First-principles data

The O–O complex (O(i)–O(i)) in α-Al2O3 (R-3c, rhombohedral) (charge -2) was studied in DFT (r2SCAN) (remark: such values missed their lab check, which had only other elements), where its initial-state ΔBE(Al 2p) vs. defect-free crystal (single atom at r = 1.5 Å from defect center) equals -0.44 eV, its initial-state Al 2p core-level binding-energy shift relative to the perfect crystal (single atom 1.9 Å from the defect center, lower value of the 2 inequivalent sites at that distance) equals -0.77 eV, its initial-state chemical shift of the aluminum 2p binding energy, referenced to the perfect lattice, for the atom with the higher value of 2 distinct kinds lying 1.9 Å from the centre of the defect equals -0.65 eV, its initial-state ΔBE(Al 2p) vs. defect-free crystal (single atom at r = 2.0 Å from defect center) equals -1.06 eV, its initial-state ΔBE(Al 2p) vs. defect-free crystal (single atom at r = 3.1 Å from defect center) equals -0.53 eV and its initial-state ΔBE(Al 2p) vs. defect-free crystal (single atom at r = 3.2 Å from defect center) equals -0.51 eV. ThSi2-type BaGe2 (I41/amd) (r2SCAN structure) was studied in DFT (r2SCAN), where its average carrier speed at the Fermi level equals 4.93 ×10⁵ m/s. Within DFT-PBEsol, polar orthorhombic (Pca21) ZrO2 with Gd on 3.12% of the cation sites and Nb on 3.12% of the cation sites (stress-free, one quasi-random Zr30GdNbO64 cell, uniform polarization reversal with oxygen crossing the cation planes, through Pbcm) (remark: the same calculation in r2SCAN+rVV10 missed its lab check; real films switch at far lower fields) is found to have an intrinsic switching field from the maximum slope of the energy path, forward of 14.3 MV/cm and an intrinsic coercive field from the maximum slope of the switching path, backward of 14.6 MV/cm. The reaction O-H* + SiPh(OMe)3 → O-Si(OMe)3* + C6H6 (first ligand exchange) on α-cristobalite SiO2(101) with 4.9 single Si-OH groups per nm² (1.63 nm² cell) was studied in transition-state theory on ωB97M-V//r2SCAN+rVV10 (remark: r2SCAN+rVV10 missed its lab check on barriers), where its log10 of the rate coefficient in s⁻¹ for crossing the barrier out of the adsorbed state at 100 °C equals -11.4, its log10 of the rate coefficient in s⁻¹ for crossing the barrier out of the adsorbed state at 200 °C equals -6.3, its log10 of the rate coefficient in s⁻¹ for crossing the barrier out of the adsorbed state at 300 °C equals -3.0 and its log10 of the rate coefficient in s⁻¹ for crossing the barrier out of the adsorbed state at 400 °C equals -0.6. A Zn atom (with a share of the trapped electrons; neighbours O at 1.98, 2.00 and 2.13 Å; nearest metal Zn at 2.56 Å; 1.74 Å from the defect) at an O vacancy (charge 0; the missing O was bonded to 4 Zn; nearest metals Zn at 1.7 Å, Zn at 1.9 Å, Zn at 2.1 Å, Zn at 2.8 Å and Zn at 2.9 Å) in indium zinc oxide (amorphous, 1 In per 5 Zn) was studied in DFT (r2SCAN) (remark: not checked against measurements; a learned potential made the glass; it may ionize in a larger cell; with the core hole its sign may differ), where its ΔEB(Zn 1s, initial state) with respect to the pristine-film Zn average equals 0.53 eV and its initial-state Zn 1s core-level binding energy shift relative to the same atom in the defect-free structure equals 0.66 eV. the reaction Al(Me-amd)(CH3)* → Al(Me-amd)* + CH3* on Ru(10-15) (Me-amd: N,N'-dimethylacetamidinate) was studied in rev-vdW-DF2, where its aluminum-carbon distance in the activated complex (bond being broken) equals 2.55 Å, its abs(ν_imag) at the TS, rigid slab equals 78 cm⁻¹, its Bader charge on the adsorbate in the transition state (net) equals 0.83 e and its ZPE correction to the forward barrier equals -0.01 eV. the gas-phase reaction HfCp(NMe2)3 + NH3 → Hf(NH2)(NMe2)3 + CpH was studied in transition-state theory on ωB97M-V//PBE0-D3(BJ) (remark: not checked against measurements; the barrier from the reactants' complex may be much higher), where its base-10 logarithm of the per-molecule reaction rate in s⁻¹ at 200 °C and p(co-reactant) = 100 Pa equals -12.1, its base-10 logarithm of the per-molecule reaction rate in s⁻¹ at 300 °C and p(co-reactant) = 100 Pa equals -9.6 and its base-10 logarithm of the per-molecule reaction rate in s⁻¹ at 400 °C and p(co-reactant) = 100 Pa equals -7.8. Within r2SCAN + a Boltzmann size-effect model, L12 ScRh3 ((111) top surface, current along [10-1], single crystal with fully diffuse surfaces) (remark: not checked against measurements; its bulk resistivity comes from a calculation that missed its lab check) is found to have a ρ_film (5 nm, 295 K) of 21.5 uOhm cm, a ρ_film (10 nm, 295 K) of 17.9 uOhm cm and a ρ_film (20 nm, 295 K) of 15.9 uOhm cm. gaseous Ru(PF3)2 (name: bis(trifluorophosphine)ruthenium) was studied in ωB97M-V without VV10//ωB97X-D3(BJ) (remark: a ground state's spin is unsure), where its molecular dipole moment equals 3.84 D. P solute at the fcc Ir Σ5 (001) twist grain boundary (one solute atom per 0.74 nm²) was studied in RPBE (remark: only its sign in r2SCAN was checked against measurements), where its change in ideal work of separation per segregant atom, Rice-Wang thermodynamic model, segregant at its most favourable site on either fracture surface (negative if embrittling) equals -2.58 eV. Within r2SCAN-D4//ωB97X-D3(BJ), the gas-phase dissociative ionization e⁻ + Ga(SiMe3)Cl2 → GaCl2 + SiMe3⁺ + 2 e⁻ (remark: not checked against measurements) is found to have a 0 K thermochemical threshold energy of 9.26 eV. Within HSE06 (relaxed in HSE06), an interstitial O2 molecule in amorphous In-Ga-Zn oxide (In:Ga:Zn = 2:1:2) (at a site beside a void where it rests at charge 0 as a triplet O2 molecule, with O bonded to In at 2.57 Å, and O bonded to no metal, Fermi level at the conduction band minimum, against O2 gas) (remark: a learned potential made the glass; not checked against measurements, and a related check on crystals missed; without dispersion; one site in one model) is found to have an E_f (q = 0) of 0.92 eV, an E_f (q = -1) of 0.13 eV and an E_f (q = -2) of -0.20 eV. Within DFT (r2SCAN), lanthanum- and aluminum-doped Pca2_1 HfO2 with the two dopants on 3.12% and 3.12% of the cation sites respectively and 1.56% of the O sites vacant for charge compensation (stress-free, one quasi-random Hf30LaAlO63 cell, uniform polarization reversal with the polar and spacer layers swapping roles) (remark: the same calculation in r2SCAN+rVV10 missed its lab check; another path to the same state is lower; real films switch at far lower fields) is found to have an intrinsic switching field from the maximum slope of the energy path, forward of 11.0 MV/cm and an intrinsic coercive field from the maximum slope of the switching path, backward of 10.8 MV/cm. the gas-phase reaction Cr(PF3)3 → Cr(PF3)2 + PF3 was studied in r2SCAN-D4//PBE0-D3(BJ) (remark: this method missed its lab check; a ground state's spin is unsure), where its bond-breaking enthalpy at 298 K equals 124.3 kJ/mol. An O atom (neighbours In at 2.10 Å (which has 5 O), In at 2.11 Å (6 O), In at 2.15 Å (6 O)) in amorphous In-Ga-Zn oxide (In:Ga:Zn = 5:1:3) (defect-free, quenched sample 1) was studied in DFT (r2SCAN) (remark: not checked against measurements; a learned potential made the glass), where its ΔEB(O 1s, initial state) with respect to the pristine-film O average equals -0.54 eV. Within r2SCAN ΔSCF, a Ga atom (neighbours O at 1.77, 1.82, 1.85 and 1.88 Å; nearest metal In at 3.03 Å) in amorphous InGaZnO4 of low density (4.75 g/cm³) (defect-free, quenched sample 7) (remark: not checked against measurements; a learned potential made the glass) is found to have a Ga 2p core-level shift (CLS) from the mean Ga binding energy in the pristine film of -0.65 eV.